Simulation summary

## SrCdSb2 [Imm2], share: 15
HSE06 with 15% exact exchange results
Eg (HSE06, α = 15%): 0.08 eV